{"compound": "La6Al2O", "space_group": "Fm-3m, no. 225", "method": "GGA-PBEsol", "N(E) within ~0.2 eV of EF [states/eV per atom]": 1.014, "Hill shear modulus [GPa]": 27.15, "isotropic Young's modulus in the Voigt–Reuss–Hill (VRH) scheme [GPa]": 66.92, "C11 [GPa]": 79.66, "C12 [GPa]": 22.71, "C44 [GPa]": 26.30}
{"compound": "zinc monoxide", "method": "HSE06 hybrid DFT", "theoretical min. direct gap [eV]": 2.508, "measured": "band gap 3.2 eV (wurtzite)"}
{"compound": "CsBiTe2", "space_group": "R-3m", "method": "rSCAN", "theoretical min. direct gap [eV]": 1.546}
{"compound": "PdPt2Sb2", "space_group": "R-3m", "system": "+2% uniaxial strain along [1-100]", "method": "AM05", "N(E) within ~0.2 eV of EF [states/eV per atom]": 0.384, "E_strained − E_unstrained [meV per atom]": 0.721, "uniaxial stress (tension positive) [GPa]": 0.718}
{"compound": "PdAgNiSn2", "space_group": "P3m1, no. 156", "method": "r2SCAN meta-GGA", "lowest zone-centre optic mode frequency (negative when imaginary) [cm⁻¹]": 87.07}
{"compound": "FeNi5", "space_group": "P4/mmm, no. 123", "method": "GGA-PBEsol", "cell volume per atom [Å³/atom]": 10.5}
{"compound": "magnesium selenide", "space_group": "P4_2/mnm, no. 136", "system": "applied [001]–[110] shear of +3.38%", "method": "GGA-PBEsol", "lowest zone-centre optic mode frequency (negative when imaginary) [cm⁻¹]": 22.62, "direction-averaged lattice contribution to the thermal conductivity at 300 K [W m⁻¹ K⁻¹]": 5.926, "300 K lattice thermal conductivity (LTC) transverse to the c axis [W m⁻¹ K⁻¹]": 5.363, "c-axis phonon thermal conductivity κph at T = 300 K [W m⁻¹ K⁻¹]": 7.053, "average κL at 300 K (isotopically pure) [W m⁻¹ K⁻¹]": 6.100}
{"compound": "Ba2MgMoO6", "space_group": "Fm-3m", "method": "r²SCAN+D3(BJ)", "cell volume per atom [Å³/atom]": 13.1}